r²SCAN run on CuLa₃O₂S₃ (Pnma) finished: band gap pressure coefficient = -8.3 meV/GPa, calculated volumetric deformation potential of the energy gap = 0.75 eV, calculated logarithmic volume derivative of the minimum direct bandgap = 0.75 eV, modulus of hydrostatic compression = 89.8 GPa
r²SCAN+U run on Zn2NiMn3O8 (C2/m) finished: band gap pressure coefficient = -0.3 meV/GPa, calculated volumetric deformation potential of the energy gap = 0.05 eV, calculated logarithmic volume derivative of the minimum direct bandgap = 0.59 eV, slope of ln(magnetic moment) vs. ln(volume) = 0.31, modulus of hydrostatic compression = 180 GPa
r²SCAN run on Na₃O₆SbSr₂ (C2/m) finished: band gap pressure coefficient = 69.5 meV/GPa, calculated volumetric deformation potential of the energy gap = -4.39 eV, calculated logarithmic volume derivative of the minimum direct bandgap = -4.61 eV, modulus of hydrostatic compression = 63.2 GPa
r²SCAN run on ZrSnO4 (I41/a) finished: band gap pressure coefficient = 33.0 meV/GPa, calculated volumetric deformation potential of the energy gap = -6.22 eV, calculated logarithmic volume derivative of the minimum direct bandgap = -6.43 eV, modulus of hydrostatic compression = 189 GPa